Calculated properties

Calculations on F-doped Σ5 (210)[001] symmetric tilt grain boundary in fcc Cu (1.17 solute atoms per nm²) with r2SCAN meta-GGA (remark: this method missed its lab check) yield a segregation energy from its most stable site in bulk Cu (negative if bound) (most stable site) of -1.12 eV.

With RPBE ΔSCF on r²SCAN+rVV10 geometries, we obtain for a C atom (in C5H5; bonded to H and 2 C, and to Ni of the surface; one of 4 alike) of reacted MgCp2 (split into C5H5Mg (on Ni) and C5H5 (on Ni and Si)) on bare NiSi(010), in the setting Pnma, whose b is the shortest axis (coverage 0.89 per nm²) (remark: not checked against measurements; the thin slab distorts; the surface is metastable, as it has a lower form; other products may be lower) a core-level C 1s binding-energy shift (relative to C bonded to H, 2 C and Mg in gaseous MgCp2, after adding the adsorbate-free surface's work function) of -0.96 eV.

With LAK on r²SCAN geometries, we obtain for an O atom (neighbours Ga at 1.87 Å (which has 4 O), Ga at 1.95 Å (5 O), In at 2.14 Å (5 O); 2.82 Å from the defect) at an O vacancy (charge +1; the missing O was bonded to 2 In and 1 Zn; nearest metals In at 2.0 Å, In at 2.1 Å, Zn at 2.1 Å, Ga at 2.9 Å and Zn at 3.4 Å) in InGaZnO4 (amorphous, quench rate = 3 K/ps) (remark: a learned potential made the glass; this form is never the stable one in HSE06) a net s spin on the atom (in its PAW sphere) of 0.009 electrons and a net p spin on the atom (in its PAW sphere) of 0.075 electrons.

With r²SCAN-D4//ωB97X-D3(BJ), we obtain for SiH2Cl2 + SiH2I2 → SiHCl2I + SiH3I (gas-phase ligand exchange) (remark: not checked against measurements) a reaction enthalpy at 298 K of 0.6 kJ/mol.

Calculations on the reaction Ti(N(CH3)2)* + H* → Ti* + HN(CH3)2* on Si/Ti-terminated C54-TiSi2(131) (axes a < b < c) with r²SCAN+rVV10//rev-vdW-DF2 (remark: this method puts whole depositions too far uphill) yield a reaction energy (each species adsorbed separately) of 0.37 eV.

Calculations on N on O's site next to N on O's site in β-Ga2O3 [C2/m] (charge -1, spin 1/2, on the O site with 3 Ga at a mean 1.87 Å and the O site with 3 Ga at a mean 1.87 Å, about C2h symmetry, nucleus: Ga with 1 N at 1.90 Å and 5 O at 1.97 to 2.15 Å, 1.9 Å from the atom with the most spin, mean of 2 alike) with DD-PBE0 on HSE06 geometries (remark: this charge is never the stable one) yield a quadrupole coupling eQVzz/h of ⁶⁹Ga of -35.7 MHz and a net spin on the atom (in its Voronoi cell) of -0.001 electrons.

Calculations on trimethoxy(propyl)silane adsorbed on methylated amorphous SiO2 (a model of SiOCH), with 2.8 Si-CH3 and 1.4 OH per nm² (1.45 nm² cell) with r²SCAN+rVV10 (remark: one patch of a glass that a learned potential made; the slab may have a lower form) yield a shortest distance from the molecule's O to the surface's H of 1.65 Å and a net Bader charge of the adsorbed molecule of 0.04 e.

With ωB97M-V//r²SCAN+rVV10, we obtain for the AlCl3/InAs(110) adsorption system with a bare substrate (coverage 0.64 per nm², intact) (remark: the same calculation in r2SCAN+rVV10 missed its lab check) an adsorption energy (against half a free Al2Cl6 molecule) of -1.49 eV.

With RPBE//r²SCAN+rVV10, we obtain for the etch step (*Si)(*SiH)2SiH + HF(g) → (*SiH)2SiHF + *SiH (HF breaking the Si-Si back bond) on (110) surface of silicon with every outermost atom terminated by a single hydrogen atom (1.25 nm² cell) (remark: not checked against measurements) an adsorption energy before reaction (negative if bound) of 0.00 eV and a reaction energy (from the separated reactants to the product) of -0.34 eV.

Calculations on F at the Σ9 (114)[1-10] symmetric tilt grain boundary in bcc W (substituting for W 1.2 Å from the boundary plane, one solute atom per 0.85 nm²) with r2SCAN meta-GGA (remark: this method missed its lab check) yield a segregation energy from a substitutional site in bulk W (negative if bound) of -2.44 eV.

With r²SCAN on HSE06 geometries, we obtain for N_O in bixbyite In2O3 (charge 0, spin 1/2, about C1 symmetry, nucleus: In with 5 O at 2.14 to 2.27 Å and 1 N at 2.18 Å, 2.18 Å from the atom with the most spin) (remark: the isotropic part lacks core polarization) an isotropic ¹¹⁵In hyperfine coupling a of -160 MHz and an axial ¹¹⁵In hyperfine coupling b (A∥ = a + 2b) of -3.82 MHz.

Calculations on a Si atom (bonded to 1 O at 1.68 Å and 2 Si at 2.40 Å; 2.5 Å from the defect's centre; 1.3 Å into the Si from the interface) at a regular Si-Si bond with added H (charge -1; 1.2 Å into the Si from the interface) in a stack of nitrided SiO2 on Si(001) with r²SCAN ΔSCF on HSE06 geometries (remark: atoms' shifts narrowly missed their lab check; one small model of the interface; atoms move off their sites; the frozen core made Si's shifts 12% too large in test molecules) yield a core-level Si 2p binding-energy shift (relative to the same atom without the defect) of -1.10 eV.

With r²SCAN+rVV10//rev-vdW-DF2, we obtain for cyclo[CH2CH2CH2CH2CH2CH2]* ⟶ cyclo[CH2CH2CH2CH2CH2CH]* + H* on Mo5Si3(110) with Si termination (remark: the same calculation in rev-vdW-DF2 missed its lab check; no saddle was found on the path) an energy of the proposed path's top above the adsorbed reactant of 1.05 eV and an energy of the proposed path's top relative to the gas-phase reactant of 0.54 eV.

Calculations on a surface Al atom (bonded to 6 Ru and 2 Al, and to Nb of the adsorbate; 0.3 Å below the adsorbate-free surface's top heavy atom) beside intact adsorbed NbCl5 on pristine RuAl (110) facet (coverage 1.00 per nm²) with RPBE ΔSCF on r²SCAN+rVV10 geometries (remark: its lab check passed, but had no case like this; its calibration, in a metal, may not carry over; at best metastable, as a reacted form is lower) yield a core-level Al 2p3/2 binding energy (from the Fermi level, calibrated to one measured line) of 71.46 eV.

With PBEsol ΔSCF on r²SCAN+rVV10 geometries, we obtain for a C atom (in C8H13HfO; bonded to 3 H and O) of the adsorbed product of the step O-H* + Hf(MeCp)2Me(OMe) → O-Hf(MeCp)Me(OMe)* + MeCpH on hydroxylated (-111) surface of monoclinic HfO2 with 2.3 terminal and 2.3 bridging OH groups per nm² (coverage 0.76 per nm²) (remark: its lab check passed, but had no case like this; the product may have lower forms) a core-level C 1s binding energy (from the vacuum level of the adsorbate-free surface, calibrated to one measured line) of 291.25 eV.

With r²SCAN-D4//ωB97X-D3(BJ), we obtain for the product complex of the gas-phase protolysis IrCp(CO)2 + HI → IrI(CO)2 + CpH (singlet) (remark: not checked against measurements) an enthalpy at 298 K relative to the separated reactants of -51.7 kJ/mol.

With r2SCAN meta-GGA, we obtain for S_N in wurtzite GaN (charge +1) a Bader charge of Ga (mean over 4 atoms 2.3 Å from the defect's centre) of 1.56 e, a Bader charge of N (mean over 9 atoms 3.2 Å from the defect's centre) of -1.60 e, a Bader charge of Ga (one atom 3.2 Å from the defect's centre) of 1.63 e and a Bader charge of N (mean over 2 atoms 3.3 Å from the defect's centre) of -1.60 e.

Calculations on the gas-phase reaction InPh3 → InPh2 + Ph with a collision-limit estimate on ωB97M(2)//PBE0-D3(BJ) (remark: not checked against measurements) yield a log10 of an upper bound on the high-pressure rate constant in s⁻¹ (200 °C) of -15.2, a log10 of an upper bound on the high-pressure rate constant in s⁻¹ (300 °C) of -8.9 and a log10 of an upper bound on the high-pressure rate constant in s⁻¹ (400 °C) of -4.5.

With B2GP-PLYP-D3(BJ)//ωB97X-D3(BJ), we obtain for the gas-phase electron-impact dissociative ionization MoO2Cl2(AsH3) + e⁻ → O⁺ + MoOCl2(AsH3) + 2e⁻ (remark: not checked against measurements; a ground state's spin is unsure) a thermochemical threshold energy at 0 K of 19.55 eV.

With HSE06 ΔSCF on r²SCAN geometries, we obtain for an O atom (neighbours Zn at 1.91 Å (which has 3 O), Zn at 1.97 Å (4 O), Zn at 2.03 Å (4 O), Zn at 2.07 Å (4 O); 2.57 Å from the defect) at an O vacancy holding one H (charge -1; as H on metal; the missing O was bonded to 1 In, 1 Ga and 2 Zn; nearest metals Zn at 2.0 Å, In at 2.1 Å, Zn at 2.3 Å, Ga at 2.4 Å and Zn at 2.9 Å) in amorphous In-Ga-Zn oxide (In:Ga:Zn = 5:1:6) (remark: not checked against measurements; a learned potential made the glass; it may ionize in a larger cell; metals trap two of the electrons, and in HSE06 such forms are almost never as stable as charge +1; without the cell's charged background, about 0.2 eV higher per unit of positive charge) a core-level O 1s binding-energy shift (relative to its element's mean in the defect-free film) of 0.53 eV.

Calculations on F_O in alpha-Al2O3 (charge +1, no free-carrier scattering, 1e20 defects/cm³, averaged over directions) with r²SCAN + T-matrix and Boltzmann transport (remark: this method missed its lab check on dopants that give free carriers; the defect's scattering is probably a little low) yield a reduction of the lattice thermal conductivity at 300 K of 6.7 % and an added thermal resistivity at 300 K of 1.8 m K/kW.

With HSE06-D3(BJ)//r²SCAN+rVV10, we obtain for the reaction SiH4(g) → SiH3* + H* (dissociative adsorption; SiH3 goes to the P atom and H to the Ge atom) at the two atoms of one dimer (bare Ge and bare P) on unpassivated, adsorbate-free Ge(001) surface, 2×1 (2.56 nm² cell) (remark: r2SCAN+rVV10 missed its lab check on barriers) a reverse barrier of 1.48 eV.

Calculations on ClF3 adsorbed on bare anatase TiO2(101) (coverage 0.86 per nm², reacted: split into F2Cl (on O) and F (on Ti), 1 Cl-F bond opened) with HSE06-D3//r²SCAN+rVV10 (remark: not checked against measurements; other products may be lower) yield a reactive adsorption energy from the gas (negative if exothermic) of -1.26 eV.

Calculations on the surface reaction CH3CHCHC(CH3)O_ads → CH3CCHC(CH3)O_ads + H_ads on NiAl(110), Al/Ni termination with RPBE//rev-vdW-DF2 yield an energy of the transition state relative to the gas-phase reactant of 1.12 eV.